First-principles data

Q: What does RPBE//rev-vdW-DF2 give for the reaction SiH2I2* → SiH2I* + I* on Co/Si-terminated CoSi(100) precovered with 5.1 I per nm² (lateral cell area: 1.17 nm²) (remark: it may split as it lands; the layer rearranges into a higher form than its reference, and a lower one may exist; the search may have missed a lower arrangement of the layer; only an estimate, as no saddle converged; the reactant is unbound in this method, so this means little)?
A: The forward barrier Ea,fwd, referenced to the adsorbed reactant is 2.65 eV.

Q: What does transition-state theory on rev-vdW-DF2//r2SCAN+rVV10 give for the reaction H2S(g) → SH* + H* (dissociative adsorption; SH goes to the In atom and H to the P atom) at two top atoms that face each other across a trough (bare In and bare P) on pristine (110) facet of InP (lateral cell size 1.47 nm²) (remark: r2SCAN+rVV10 missed its lab check on barriers)?
A: The lg(k/s⁻¹) for passage over the barrier from the adsorbed state at 400 °C is 11.8, the lg(k/s⁻¹) for passage over the barrier from the adsorbed state at 550 °C is 12.0 and the lg(k/s⁻¹) for passage over the barrier from the adsorbed state at 700 °C is 12.1.

Q: What does PW6B95-D3(BJ)//ωB97X-D3(BJ) give for the reactant complex of the gas-phase reaction Hf(MeCp)2(CH3)2 + HOSiH2OSiH2OH → Hf(OSiH2OSiH2OH)(MeCp)2(CH3) + CH4 (singlet; path: direct proton transfer from the second OH; second reactant: a molecular model of a pair of neighbouring silanols; surface modeled: silica) (remark: not checked against measurements)?
A: The relative enthalpy at 298 K (vs. separated reactants) is -35.1 kJ mol⁻¹.

Task: estimate the r2SCAN+rVV10 result for α-quartz SiO2(0001) with a geminal silanol density of 9.7 nm⁻², after 9.7 nm⁻² of surface OH was swapped for Cl (A = 1.44 nm² per surface cell) (remark: a rebuilt layer, which a real surface needn't reach).
Answer: vacuum level shift relative to the unmodified surface, referenced to the electrostatic potential deep in the slab 0.46 eV

Q: What does r2SCAN+rVV10 give for the reaction Si-N + HCl → Si-Cl + H-N of one molecule with one Si-N bond in amorphous Si2N2O (at one 1.87 Å bond picked for a low product, with the attacked Si bonded to 1 O and 3 N, and the leaving N to 3 Si at angles of 89° and 153° to the bond, with the molecule beside it, before it reacts) (remark: a learned potential made the glass)?
A: The leaving-group distance d(Si–N_lg) at the attacked Si is 1.88 Å, the d(Si–Cl) between the attacked atom and the Cl from the molecule is 3.72 Å, the distance of the transferred hydrogen atom from the molecule's chlorine atom is 1.29 Å and the leaving N–transferred H separation is 3.75 Å.

Q: What does rev-vdW-DF2 give for atomic Cl adsorbed on Si-terminated tetragonal MoSi2(112) precovered with 2.4 (CH3)3CN per nm² (lateral cell area: 1.65 nm²)?
A: The minimum bond length from adsorbed-species chlorine to surface silicon is 2.19 Å.

Task: estimate the HSE06 ΔSCF on r2SCAN geometries result for a Ga atom (neighbours O at 1.84, 1.88 and 1.91 Å; H at 1.54 Å; nearest metal Zn at 2.79 Å; 1.54 Å from the defect) at an O vacancy holding one H (charge -1; as H on metal; the missing O was bonded to 3 Ga; nearest metals Ga at 1.5 Å, Ga at 1.9 Å, Ga at 2.0 Å, Zn at 2.5 Å and Zn at 3.4 Å) in amorphous gallium zinc oxide with an atomic Ga:Zn ratio of 1:2 (remark: not checked against measurements; a learned potential made the glass; it may ionize in a larger cell; metals trap two of the electrons, and in HSE06 such forms are almost never as stable as charge +1; without the cell's charged background, about 0.2 eV higher per unit of positive charge).
Answer: Ga 2p XPS binding energy shift vs. the mean over Ga atoms in the defect-free film -0.55 eV

Task: estimate the DD-PBE0 on HSE06 geometries result for the Al_Mg–H_i pair in MgO (charge +1, spin 1/2, about Cs symmetry, nucleus: O with 1 H at 1.97 Å and 6 Mg at 2.06 to 2.18 Å, 1.97 Å from the atom with the most spin) (remark: this charge is never the stable one).
Answer: ¹⁷O A_iso -70.8 MHz, uniaxial hyperfine constant b of the oxygen-17 nucleus (A∥ = a + 2b) -16.5 MHz, quadrupolar coupling constant χ of oxygen-17 -0.31 MHz and site spin magnetisation (Voronoi-cell integration) 0.095 electrons

Q: What does r2SCAN on r2SCAN+rVV10 geometries give for an F atom (in F4S, which has no bond to the surface; bonded to S; one of 2 alike) of reacted SF6 (split into F4S (with no bond to the surface) and 2 × F (on Si)) on Si(100)-(2×1) slab with one NH2 at the same end of every dimer in a row and one H at the opposite end (coverage = 0.85/nm2) (remark: other products may be lower)?
A: The ground-state QTAIM charge of F is -0.67 e and the spread of the F 1s initial-state shifts across like atoms (highest minus lowest) is 0.11 eV.

Q: What does r2SCAN+rVV10 give for a free-standing rutile (P42/mnm) TiO2(001) slab with 10 cation layers (2×2 supercell (84 Å²), on top and bottom faces alike 2 sets each of 3 O replaced by 2 N) (remark: not checked against measurements)?
A: The average cation Bader charge in cation layer 1 (counted from the surface with the higher vacuum level) is 2.08 e, the average cation Bader charge in cation layer 2 (counted from the surface with the higher vacuum level) is 2.21 e, the average cation Bader charge in cation layer 3 (counted from the surface with the higher vacuum level) is 2.36 e, the average cation Bader charge in cation layer 4 (counted from the surface with the higher vacuum level) is 2.35 e, the average cation Bader charge in cation layer 5 (counted from the surface with the higher vacuum level) is 2.37 e and the average cation Bader charge in cation layer 6 (counted from the surface with the higher vacuum level) is 2.36 e.

Q: What does HSE06 on r2SCAN geometries give for C on Ga's site at the As core of the perfect 60° dislocation in GaAs (F-43m) (Burgers vector 1/2⟨110⟩, line along ⟨110⟩, glide plane (111), core structure: glide set, with a 5/7 ring and a single period, one defect per 16.0 Å of line) (remark: the same calculation in r2SCAN missed its lab check in Si; includes the potential of a charged line, which depends on the cell)?
A: The defect–dislocation interaction energy at defect charge q = +1, with attraction counted as positive is 1.40 eV.

Task: estimate the HSE06 ΔSCF on r2SCAN+rVV10 geometries result for a surface Zn atom (bonded to 3 O, and to N of the adsorbate; 1.2 Å below the adsorbate-free surface's top heavy atom; one of 2 alike) beside the adsorbed product of the step O-H* + Hf(NMe2)4 → O-Hf(NMe2)3* + HNMe2 on hydroxyl-terminated wurtzite ZnO(0001) with bridging OH at a surface density of 5.6 nm⁻² (coverage = 0.92/nm2) (remark: its lab check passed, but had no case like this; the slab has an unscreened polarization field; the slab's own field lowers the top's lines by roughly 0.2 eV against the substrate's; the product may have lower forms).
Answer: Zn 2p3/2 binding energy shift relative to the substrate peak 0.11 eV

Q: What does DFT-r2SCAN give for W at the coherent interface of Rh(111) with Ru(0001) (substituting for Rh 1.1 Å from the interface plane, one solute atom per 0.75 nm², matched at 1:1 surface cells, rotated by 0°, Ru strained by -0.6% and -0.6%) (remark: not checked against measurements; an idealized interface, with no sites tried inside the Ru)?
A: The ΔE_seg (bulk Rh substitutional reference, negative = exothermic segregation) is 0.34 eV.

Task: estimate the DD-RSH-CAM result for the Nb_Ga defect in AlGa3P4 (P-43m) (ordered alloy) (remark: less sure for a partly filled d or f shell; a charge may not be stable).
Answer: (+/2+) level relative to the valence band maximum 0.19 eV, (+/2+) level's depth below the conduction band minimum 2.19 eV, (−/0) level relative to the valence band maximum 2.27 eV and (−/0) level's depth below the conduction band minimum 0.10 eV

Task: estimate the HSE06 on r2SCAN geometries result for a Zn atom (bonded to 4 O and 1 H; to 4 O without the defect; 1.90 Å from the defect) at an O vacancy holding two H (charge +2; as one H on metal and a hydroxyl; the missing O was bonded to 2 Ga and 1 Zn; nearest metals Ga at 1.7 Å, Zn at 2.1 Å, Ga at 2.9 Å, Ga at 3.1 Å and Zn at 3.3 Å) in amorphous In-Ga-Zn-O (In:Ga:Zn = 1:2:1) (remark: such values missed their lab check; a learned potential made the glass; includes a lasting rearrangement of the glass).
Answer: electric quadrupole interaction constant C_Q(⁶⁷Zn) -24.1 MHz

Q: What does harmonic transition-state theory on optB88-vdW//rev-vdW-DF2 give for the reaction chd* → cyclo[CH2CHCHCHCHCH]* + H* on Ru(0001) precovered with 11.8 H per nm² (1.02 nm² cell, chd: 1,3-cyclohexadiene) (remark: the same calculation in rev-vdW-DF2 missed its lab check on clean surfaces' barriers; any barrier to entering the layer is left out; may be too fast, as any rise to the separated fragments isn't counted)?
A: The log10 of the reactive uptake coefficient at 300 °C, excluding site blocking by the layer is 0.0.

Task: estimate the HSE06+D3(BJ) result for interstitial H near the interface of amorphous HfO2 on monolayer WSe2 (4.0 Å into the amorphous HfO2 from interface 1, bonded to 1 O at charge +1, bonded to 2 Hf at charge -1) (remark: one site in one model).
Answer: total spin magnetization in charge state +1 0.00 μ_B, shortest bond distance from the H atom, to a neighbouring O, charge state +1 0.991 Å and IAO charge on the hydrogen atom (q = +1) 0.36 e

Q: What does PBE0-D3(BJ)/SMD//B3LYP-D4 give for Si-O bond breaking by aqueous F⁻/NH4⁺ etchant in the Si(CH3)(OH)2-OSi(OH)3 cluster model of low-k carbon-doped oxide (1 M pre-complexed etchant, +3 explicit H2O, associative route) (remark: this method missed its lab check)?
A: The free energy of the pre-reaction complex with respect to the isolated reactants at 25 °C is -5.3 kJ mol⁻¹, the activation free energy from the separated reactants to the first transition state (Si–F bond formation) at 25 °C is 51.0 kJ mol⁻¹, the Gibbs energy of the addition intermediate at 25 °C measured from the isolated reactants is 40.4 kJ mol⁻¹, the ΔG of TS2 vs. separated reactants (Si–O cleavage, 25 °C) is 58.4 kJ mol⁻¹ and the free energy of the product complex with respect to the isolated reactants at 25 °C is 22.4 kJ mol⁻¹.

Q: What does LAK on r2SCAN geometries give for a Zn atom (bonded to 4 O; 3.88 Å from the defect) at an O vacancy with one H 3.0 Å away (charge -1; as H on metal; the missing O was bonded to 1 In and 3 Zn; the metals nearest to the vacant site are Zn at 1.4 Å, Zn at 1.5 Å, In at 2.1 Å, Zn at 2.5 Å and Zn at 3.2 Å) in amorphous indium zinc oxide with an atomic In:Zn ratio of 1:3 (remark: such values missed their lab check; a learned potential made the glass; it may ionize in a larger cell; metals trap two of the electrons, and in HSE06 such forms are almost never as stable as charge +1)?
A: The electric quadrupole interaction constant C_Q(⁶⁷Zn) is 21.3 MHz.

Q: What does r2SCAN on HSE06 geometries give for Sn on Hf's site next to interstitial O in monoclinic HfO2 (P21/c) (charge -1, spin 1/2, about C1 symmetry, nucleus: O with 3 Hf at 2.04 to 2.14 Å, 2.5 Å from the atom with the most spin) (remark: this charge is never the stable one; in a test radical the isotropic part was over 25% off the all-electron value)?
A: The ¹⁷O A_iso is -10.9 MHz and the uniaxial hyperfine constant b of the oxygen-17 nucleus (A∥ = a + 2b) is -7.30 MHz.

Q: What does DFT-HSE06 give for wz-GaN:Zn,Sn with 25% Zn and 25% Sn as percentages of all cation sites (fully relaxed, single Ga24Zn12Sn12N48 SQS) (remark: this method missed its lab check)?
A: The calculated Eg (counting any defect levels) is 1.25 eV.

Q: What does ωB97M-V/SMD//B3LYP-D4 give for the first transition state in the aqueous oxidation of the Ge-Ge bond of Ge(OH)2-Ge on an edge of a ten-atom cage cut from germanium and capped with H, as on a (100) face (a cluster model of germanium) by peracetic acid (3 further explicit waters, etchant at 1 mol/L, multistep oxidation; at this point: Ge-O forms and 2 H transfers)?
A: The Wiberg bond index of the Ge–Ge bond to the leaving group is 0.91, the intrinsic atomic orbital partial charge on the central germanium atom is 0.92 e, the IAO charge on the leaving Ge is 0.02 e and the Wiberg bond index of the forming Ge–O bond is 0.20.

Q: What does harmonic transition-state theory on r2SCAN+rVV10//rev-vdW-DF2 give for the reaction Al(N(CH3)2)3* → Al(N(CH3)2)2* + N(CH3)2* on Al-terminated θ-CuAl2(001) precovered with 21.9 Cu per nm² (lateral cell area: 1.83 nm²) (remark: the same calculation in rev-vdW-DF2 missed its lab check on clean surfaces' barriers; the layer has a lower arrangement that the search missed; the surface itself rearranges; the layer rearranges into a lower form than its reference; the layer is metastable; may be too fast, as any rise to the separated fragments isn't counted)?
A: The common logarithm of the reaction probability per molecule striking the surface from the gas at 300 °C is 0.0.

Q: What does PBEsol ΔSCF on HSE06 geometries give for an N atom (bonded to 2 Al at 1.84 to 1.94 Å and 2 Ga at 1.90 to 1.91 Å; 4.6 Å from the defect's centre; 1.3 Å into the Al0.25Ga0.75N from the interface at the N face (000-1) of Al0.25Ga0.75N) at an N vacancy (charge +3; 5.8 Å into the Al0.25Ga0.75N from the interface at the N face (000-1) of Al0.25Ga0.75N) in a stack of Al0.25Ga0.75N with Si3N4 films on its polar faces (remark: atoms' shifts narrowly missed their lab check; one small model of the interface)?
A: The N 1s XPS chemical shift relative to the average binding energy inside defect-free Al0.25Ga0.75N is 0.66 eV, the nitrogen 1s chemical shift excluding final-state screening, referred to the average photoemission line inside the Al0.25Ga0.75N without the defect is 0.44 eV and the core-hole relaxation part of the N 1s chemical shift with respect to the mean line inside the defect-free Al0.25Ga0.75N is 0.22 eV.